## Ti2Ga2C (#194), wavelength: 532, thickness: 10
PBEsol, for the best-conducting or the mean polarisation results
first plasmon energy E_p (best-conducting or mean polarisation): 15.41 eV

## AgLuS2 (#109)
HSE06 hybrid DFT results
theoretical minimum direct band gap: 3.21 eV

## ClO2 (#2)
HSE06 hybrid DFT results
theoretical minimum direct band gap: 1.17 eV

## Ba2NI (R3m)
r2SCAN+rVV10 results
average volume per atom: 31.0 Å³ per atom

## CsZrBrCl6 (P-1)
an optimally tuned hybrid (PBE-based, with a spin-orbit correction) results
theoretical optimally tuned hybrid-functional separation between the lowest direct gap and the fundamental gap: 0.05 eV

## CaPtH6 (#216)
r2SCAN+rVV10 results
theoretical electronic band gap: 3.55 eV

## KCoC4O4 (#146)
r2SCAN+rVV10 results
crystal density: 1.76 g/cm3
formation energy with respect to competing phases: 342 meV atom⁻¹
atomization energy per atom: 5.66 eV atom⁻¹

## KIr2As2 (#139)
r2SCAN meta-GGA results
phonon-limited resistivity at 300 K along the most conductive direction (r2SCAN): 21.67 μΩ-cm
resistivity ratio of the least conductive to the most conductive direction at the r2SCAN level: 5.89
electrical resistivity due to phonon scattering at 77 K, calculated with Ziman's formula and the r2SCAN functional: 5.42 μΩ-cm
temperature coefficient of the phonon-limited resistivity at 300 K in r2SCAN: 0.354 % per K
Drude momentum relaxation time at T = 300 K calculated with r²SCAN: 13.9 fs
r2SCAN plasma frequency: 3.43 eV

## NaSnAs (P63mc)
r2SCAN meta-GGA results
crystal density: 4.38 g/cm3
formation energy with respect to competing phases: -26 meV atom⁻¹
atomization energy per atom: 2.82 eV atom⁻¹

## MgPd6GaB (#216)
r2SCAN meta-GGA results
theoretical electronic band gap: 0.00 eV

## CaHSeI (#46)
DD-RSH-CAM with spin-orbit coupling results
theoretical electronic band gap: 5.13 eV

## CaNiZnGe2 (#119)
r2SCAN meta-GGA results
formation energy per atom: -0.46 eV atom⁻¹